When the point defect v_O^{×} (4-fold site) in ordered Sn0.5Si0.5O2 [Cmmm] (calculated in a cell of 24 atoms) is calculated with HSE06+D3(BJ), the computed maximum bandgap in the neighbourhood of the Fermi energy is 3.477 eV and the computed HOMO-LUMO energy gap ΔEHL is 3.477 eV.
We ran B3LYP on a neutral Al-on-Sc antisite in Y2ScAlN4 [R-3m] (32-atom cell) and found that its computed maximum bandgap in the neighbourhood of the Fermi energy is 1.847 eV and its computed HOMO-LUMO energy gap ΔEHL is 1.847 eV.
When ordered CdSe0.5Te0.5 [P-4m2] is calculated with HSE06@PBE, the computed maximum bandgap in the neighbourhood of the Fermi energy is 1.174 eV and the computed HOMO-LUMO energy gap ΔEHL is 1.174 eV.
We ran DFT-HSE06 on Ba2ZnMoO6 [Fm-3m] and found that its computed maximum bandgap in the neighbourhood of the Fermi energy is 3.571 eV and its computed HOMO-LUMO energy gap ΔEHL is 3.571 eV.
We ran PBE0 on I substituting for Te (next to 2 Mn and 2 Zn) in MnZn2Te3 [Cm] (1 in 18) and found that its computed maximum bandgap in the neighbourhood of the Fermi energy is 2.052 eV, its computed HOMO-LUMO energy gap ΔEHL is 0.940 eV, its net spin magnetic moment per cell is 1 μ_B and its largest atomic spin magnetic moment is 4.475 μ_B.
We ran DFT-PBE on the point defect v_As^{×} (site 3 of 4) in Al3As2P [Cm] (calculated in a cell of 36 atoms) and found that its computed maximum bandgap in the neighbourhood of the Fermi energy is 0.588 eV and its computed HOMO-LUMO energy gap ΔEHL is 0.038 eV.
We ran DFT-HSE06 on huntite-type YFe3B4O12 [R32] (remark: not the ground state) and found that its computed maximum bandgap in the neighbourhood of the Fermi energy is 3.315 eV, its computed HOMO-LUMO energy gap ΔEHL is 3.315 eV and its largest atomic spin magnetic moment is 4.292 μ_B.
When Ge substituting for Si in Si2N2O [Cmc21] (1 in 12) is calculated with HSE06@PBE, the computed maximum bandgap in the neighbourhood of the Fermi energy is 6.084 eV and the computed HOMO-LUMO energy gap ΔEHL is 6.084 eV.
We ran PBEsol+D3 on the point defect Mg_Al (site 1 of 3) in Al3Ga2InN6 [P3m1] (11.1% Mg doping) (remark: doubtful: the moment doesn't fit the electron count, so bands are partly filled on this k-mesh) and found that its computed maximum bandgap in the neighbourhood of the Fermi energy is 1.488 eV and its computed HOMO-LUMO energy gap ΔEHL is 0.000 eV.
We ran PBE0 on a neutral Li vacancy (5-fold site) in Li4AgF5 [C2/m] (30-atom cell) and found that its computed maximum bandgap in the neighbourhood of the Fermi energy is 4.039 eV, its computed HOMO-LUMO energy gap ΔEHL is 1.075 eV, its net spin magnetic moment per cell is 1 μ_B and its largest atomic spin magnetic moment is 0.299 μ_B.
When a neutral Ge-on-Si antisite (site 2 of 2) in GeSi3O8 [C2] (24-atom cell) is calculated with revPBE+D3(BJ), the computed maximum bandgap in the neighbourhood of the Fermi energy is 4.596 eV and the computed HOMO-LUMO energy gap ΔEHL is 4.596 eV.
When the point defect N_O (site 2 of 2) in STO (SrTiO3) [P4/mmm] (biaxial ε∥ = +1% on (001), 16.7% N) is calculated with HSE03, the computed maximum bandgap in the neighbourhood of the Fermi energy is 0.800 eV, the computed HOMO-LUMO energy gap ΔEHL is 0.000 eV, the net spin magnetic moment per cell is 0.999 μ_B and the largest atomic spin magnetic moment is 0.575 μ_B. As measured, undoped SrTiO3 (cubic perovskite) has a band gap of 3.25 eV (indirect).